First-principles data

| Formula | System | Functional | Remark | Result |
|---|---|---|---|---|
| monoclinic ZrO2 | point defect Ru_Zr, charge +1, spin 3/2, about C1 symmetry, nucleus: O with 1 Ru at 1.87 Å and 2 Zr at 2.15 to 2.23 Å, 1.87 Å from the atom with the most spin | PBEsol on HSE06 geometries | - | ¹⁷O isotropic hyperfine coupling constant -3.27 MHz; anisotropic ¹⁷O hyperfine coupling constant b (A∥ = a + 2b) 6.24 MHz; electric quadrupole interaction constant eQV_zz/h of O-17 -3.81 MHz; local spin population from Voronoi analysis 0.232 electrons |
| baddeleyite-type HfO2 | Zr_Hf–Lu_Hf center, charge +1, spin 1, about C1 symmetry, nucleus: O with 1 Zr at 2.07 Å, 1 Hf at 2.10 Å, 1 O at 2.34 Å and 1 Lu at 2.43 Å, 2.95 Å from the atom with the most spin | DD-PBE0 on HSE06 geometries | - | ¹⁷O isotropic hyperfine coupling constant -24.6 MHz; anisotropic ¹⁷O hyperfine coupling constant b (A∥ = a + 2b) -37.7 MHz; electric quadrupole interaction constant eQV_zz/h of O-17 -8.69 MHz; local spin population from Voronoi analysis 0.481 electrons |
| sapphire (Al2O3) | Mg_Al–Mg_Al center, charge +1, spin 3/2, about C1 symmetry, nucleus: O with 3 Al at 1.86 to 2.19 Å and 1 Mg at 1.97 Å, 2.95 Å from the atom with the most spin | DFT-HSE06 | the ground state is unsure | ¹⁷O isotropic hyperfine coupling constant -13.5 MHz; anisotropic ¹⁷O hyperfine coupling constant b (A∥ = a + 2b) -35.8 MHz; electric quadrupole interaction constant eQV_zz/h of O-17 -12.4 MHz; asymmetry parameter of the electric-field-gradient (EFG) tensor 0.14; local spin population from Voronoi analysis 0.681 electrons; l = 0 projected spin population in the atom's PAW sphere 0.010 electrons |